{"compound": "Ca-Pd-Zn compound Ca2Pd2Zn", "space_group": "C2/m, #12", "method": "r2SCAN+SOC", "electronic density of states near the Fermi level (within about 0.4 eV) [states/eV per atom]": 0.388}
{"compound": "rhodium monoboride(10-10) surface", "space_group": "P63/mmc, #194", "system": "slab thickness = 8.7 Å", "method": "r2SCAN+rVV10", "remark": "doubtful: it includes the strain energy of another functional's geometry", "surface energy γ [J/m^2]": 2.91}
{"compound": "scandium indium antimonide Sc10In3Sb3", "space_group": "P-62m, #189", "system": "neutral Sb vacancy (V_Sb), supercell size: 32 atoms", "method": "rMS-RPBEl", "electronic density of states near the Fermi level (within about 0.4 eV) [states/eV per atom]": 0.846}
{"compound": "Ni-Cu-Al compound NiCu5Al6", "space_group": "Cmmm, #65", "system": "(010) facet, slab thickness = 18.5 Å", "method": "HSE12s", "remark": "doubtful: it includes the strain energy of another functional's geometry", "surface energy γ [J/m^2]": 0.74}
{"compound": "La2Co2Ge2N(010) surface", "space_group": "C2/m, #12", "system": "slab thickness = 7.9 Å", "method": "DFT (LDA)", "remark": "doubtful: it includes the strain energy of another functional's geometry", "surface energy γ [J/m^2]": 1.64}
{"compound": "Mg-Hf-In compound MgHf2In3", "space_group": "Cmmm, #65", "system": "(100) facet, slab thickness = 4.2 Å", "method": "DFT-PBEsol", "electronic density of states near the Fermi level (within about 0.2 eV) [states/eV per atom]": 1.015}
{"compound": "MgCdS2", "space_group": "Pmc21", "system": "(010) surface, 14.1 Å film", "method": "DFT-r2SCAN", "computed minimum direct band gap [eV]": 2.751}
{"compound": "C38-type manganese aluminum germanide", "system": "Ge-site Sn (Sn_Ge), dopant: Sn, 12.5%", "method": "DFT-PBEsol", "cell parameter a [angstrom]": 3.880, "c-axis lattice parameter [angstrom]": 5.858, "mean dopant–neighbour distance over the 9 closest atoms [angstrom]": 2.712, "volume change per atom [%]": 2.182}
{"compound": "strontium magnesium indium germanide SrMg2InGe", "space_group": "I4mm, #107", "method": "optB88-vdW", "electronic density of states near the Fermi level (within about 0.4 eV) [states/eV per atom]": 0.294}
{"compound": "barium platinum boride Ba3Pt7B2", "space_group": "C2/m, #12", "system": "neutral Pt vacancy (V_Pt) (13-fold site), supercell size: 36 atoms", "method": "EV93", "electronic density of states near the Fermi level (within about 0.4 eV) [states/eV per atom]": 0.305}
{"compound": "Nb9Te16Se2", "space_group": "P1, #1", "system": "near pair", "method": "DFT-PBEsol", "electronic density of states near the Fermi level (within about 0.4 eV) [states/eV per atom]": 0.412, "binding energy Eb of the defect pair (negative for attraction) [eV]": -0.068}
{"compound": "Co-Ag-Al compound Co4AgAl5", "space_group": "P4/mmm, #123", "system": "Ag-site Cu (Cu_Ag), sublattice concentration 1/4", "method": "MACE-MPA-0 (machine-learned potential)", "substitution energy E_sub [eV]": -0.13}
{"compound": "MgZn6Se5Te2", "space_group": "R3m, #160", "system": "neutral Se vacancy (V_Se) (site 3 of 5), supercell size: 42 atoms", "method": "DFT-HSE06", "computed widest DOS gap near the Fermi level EF [eV]": 1.308, "computed occupied-unoccupied gap [eV]": 1.308}
{"compound": "TiGeTe4", "space_group": "Cmc21, #36", "system": "two-dimensional crystal, 2L", "method": "r2SCAN+D3(BJ)", "CBM effective mass [mₑ]": 0.50}
{"compound": "Bi3Te2Se", "space_group": "P-3m1", "system": "neutral Te-on-Se antisite, 36-atom cell, from the pure elements", "method": "rVV10", "E_f [eV]": 0.43}
{"compound": "Li2MgCdBi2", "space_group": "P-4m2", "system": "Ag substituting for Mg, 1 in 4", "method": "DFT-HSE06", "computed occupied-unoccupied gap [eV]": 0.000}
{"compound": "B6P2AsSb3", "space_group": "P3m1, #156", "system": "neutral B vacancy (V_B) (next to 3 As and 1 Sb), supercell size: 48 atoms", "method": "DFT (LDA)", "computed occupied-unoccupied gap [eV]": 0.000}
{"compound": "Ca-Ir-Ga-Al compound Ca2Ir4Ga3Al", "space_group": "P-4m2, #115", "system": "neutral Ga vacancy (V_Ga) (4-fold site), supercell size: 30 atoms", "method": "DFT-r2SCAN", "electronic density of states near the Fermi level (within about 0.4 eV) [states/eV per atom]": 0.451}
{"compound": "Sc-V-Ga compound ScV2Ga4", "space_group": "I4/mmm, #139", "system": "neutral Ga vacancy (Vac_Ga), supercell size: 28 atoms", "method": "DFT-r2SCAN", "average outward relaxation of the first-neighbor shell around the defect [angstrom]": -0.063, "greatest distance moved by any host atom [angstrom]": 0.284}
{"compound": "CuSnSb", "space_group": "F-43m", "system": "(110) surface, 6.9 Å film", "method": "DFT-PBEsol", "surface energy γ [J/m^2]": 0.52}
{"compound": "K2S2O5", "space_group": "P21/m, #11", "system": "O-site N (N_O) (site 1 of 3), sublattice concentration 1/20", "method": "r2SCAN+D3(BJ)", "net μ_spin per cell [μ_B]": 1, "maximum spin magnetic moment on a single atom [μ_B]": 0.130}
{"compound": "TaPt", "space_group": "P4/nmm", "system": "neutral Pt-on-Ta antisite, 32-atom cell, Pt-rich", "method": "r2SCAN+SOC", "remark": "doubtful: it includes the strain energy of another functional's geometry", "E_f [eV]": 0.23}
{"compound": "PtTeSe4", "system": "Pt-site Li (Li_Pt) in a sheet, dopant: Li, 12.5%", "method": "DFT-r2SCAN", "electron work function [eV]": 5.39}
{"compound": "TaMoSi2C4(11-20) surface", "space_group": "P3m1, #156", "system": "slab thickness = 4.7 Å", "method": "DFT-HSE06", "electron work function [eV]": 4.79}